Computed values

hydroxylated anatase TiO2(001), with 4.7 terminal OH per nm², O atom (in C4H13N2OTi; bonded to H and Ti; donating an H bond to O) of the adsorbed product of the step O-Ti(NMe2)3* + OH → O-Ti(NMe2)2(OH)* + NMe2 (earlier: Ti(NMe2)4 binds at O-H and loses NMe2 as HNMe2), coverage 0.78 per nm²
functional: r2SCAN on r2SCAN+rVV10 geometries
remark: the real surface's full reconstruction is left out; the product may have lower forms
O Bader charge (ground state): -1.25 e
Bader charge on core-ionised O, counting the hole's positive charge: -0.76 e
core-hole-induced increase in the adsorbate's Bader electron count (overestimates CT): 0.14

Ir(100) with adsorbed CCH$_{2}$CC(O)O
functional: optB88-vdW//rev-vdW-DF2
remark: the same calculation in rev-vdW-DF2 missed its lab check
ΔE$_{f}$ (vs. CH$_{4}$(g), H$_{2}$O(g), H$_{2}$(g)): 4.02 eV

parallel bilayer of H-WTe2 on HfS2 with its upper layer shifted 5/6 of the cell's long diagonal from AbC CaC stacking, sites lettered from the bottom, anions in capitals, strained to a common lattice, AbC AbA is at 1/3
functional: r2SCAN+rVV10
remark: not checked against measurements; rough, as the gap is nearly or fully closed
energy relative to AbC AbA stacking: 46.48 meV per unit cell
interlayer gap Δz between the interfacial atomic planes: 3.634 Å
electrostatic potential jump from the vacuum below to the vacuum above: 283.2 mV

sphalerite-structure AlN:(Mg,Ge) with 16.7 at.% Mg and 16.7 at.% Ge relative to all cations, stress-free, one quasi-random Al32Mg8Ge8N48 cell
functional: HSE06 on r2SCAN+rVV10 geometries
remark: this method missed its lab check
calculated band-gap energy (counting any defect levels): 3.88 eV

low quartz (silicon dioxide), Li interstitial complexed with an Al-for-Si substitution, charge +1, spin 1/2, about C1 symmetry, nucleus: O with 1 Si at 1.61 Å, 1 Al at 1.73 Å and 1 Li at 1.96 Å, 2.76 Å from the atom with the most spin
functional: HSE06 hybrid DFT
remark: HSE06, which gave the structure, may spread the hole too far
integrated p spin density inside the atomic PAW sphere: 0.062 electrons

Be-doped m-HfO$_{2}$ (P21/c), 3.12 cat% Be, with 1.56% compensating O vacancies, clamped to the polar phase's (001) plane at -2% biaxial strain, in its own lowest orientation, one quasi-random Hf31BeO63 cell
functional: r2SCAN meta-GGA
remark: not checked against measurements
energy above the polar Pca2_1 film: -66.1 meV per formula unit

H-covered Ge(100)-p(2×1) with all dimers doubly occupied (one H per dimer Ge), surface Ge atom (bonded to H and 2 Ge, and to O of the adsorbate; level with the adsorbate-free surface's top heavy atom) beside reacted RuO4 (split into GeHO3Ru (with GeH from the slab, on Ge) and O (on Ge)), coverage 0.78 per nm²
functional: HSE06 ΔSCF on r2SCAN+rVV10 geometries
remark: its lab check passed, but had no case like this; a 3p hole stands in for the 3d one; other products may be lower
BE(Ge 3d5/2) relative to E$_{vac}$ of the surface prior to adsorption (single-line experimental calibration): 34.21 eV
ΔBE(Ge 3d5/2) vs. the substrate peak: 0.51 eV

amorphous SiO$_{2}$ network averaging 1/6 OH group per Si atom (model stoichiometry Si$_{36}$O$_{75}$H$_{6}$), reaction Si-OH + H2S → Si-SH + H2O of one molecule with one Si-OH bond, at one 1.62 Å bond picked for a low product, with the attacked Si bonded to 4 O, and the leaving O to 1 H and 1 Si at an angle of 118° to the bond
functional: r2SCAN+rVV10
remark: barely checked against measurements; the glass is a bond-switching model; probably about 0.2 eV too low, to judge by coupled cluster on molecules
barrier height ΔE‡ relative to the infinitely separated molecule and glass: 1.46 eV
activation barrier ΔE‡ referenced to the molecule's most stable precursor state at the bond: 2.11 eV